{"formula": "180°-rotated stack of monolayer MgCl2 on monolayer ZrS2 with AbC CbA registry", "case": "stacking notation starts at the bottom, capitals mark anions, common in-plane lattice imposed on the layers", "xc": "rev-vdW-DF2", "remark": "not checked against measurements", "total energy relative to the AbC AcB stacking [meV per unit cell]": 55.42, "interlayer separation measured between the facing planes of atoms [Å]": 3.579, "out-of-plane potential difference (top minus bottom, in vacuum) [mV]": 117.8}